Compound & Space group & Functional & Result & expt. \\
\hline
trigonal CaP2O6N2H6 & P-3 & r²SCAN+rVV10 & calculated density 2.39 g/cm3; formation energy ΔEcp relative to the most competing phases 2 meV/atom; cohesive energy of the solid 4.63 eV per atom & - \\
cubic Ba4Ir6O19 & I23 & r²SCAN & calculated density 7.94 g/cm3; formation energy ΔEcp relative to the most competing phases -9 meV/atom; cohesive energy of the solid 5.19 eV per atom; DOS(EF) 0.28 per eV per atom & - \\
tetragonal Cs3SiF7 & P4/mbm & r²SCAN+rVV10 & calculated density 4.58 g/cm3; formation energy ΔEcp relative to the most competing phases -16 meV/atom; cohesive energy of the solid 4.60 eV per atom & - \\
Ho3Ga8 & Immm & r²SCANh & calculated density 8.16 g/cm3; formation energy ΔEcp relative to the most competing phases 23 meV/atom & - \\
trigonal Ti15S28 & P312 & r²SCAN+rVV10 & calculated density 3.19 g/cm3; formation energy ΔEcp relative to the most competing phases 17 meV/atom; cohesive energy of the solid 5.25 eV per atom; DOS(EF) 0.39 per eV per atom & - \\
orthorhombic Lu2S3 & Fddd & r²SCAN & calculated density 6.16 g/cm3; formation energy ΔEcp relative to the most competing phases -65 meV/atom; cohesive energy of the solid 5.83 eV per atom & Lu2S3 (corundum, R-3c): density 6.26 g/cm³ \\
rhombohedral Cu3MoAsSe3 & R3m & r²SCAN & calculated density 5.70 g/cm3; formation energy ΔEcp relative to the most competing phases 10 meV/atom; cohesive energy of the solid 3.80 eV per atom & - \\
orthorhombic Cs2AgSbTe4 & Fddd & r²SCAN+rVV10 & calculated density 5.28 g/cm3; cohesive energy of the solid 2.78 eV per atom & - \\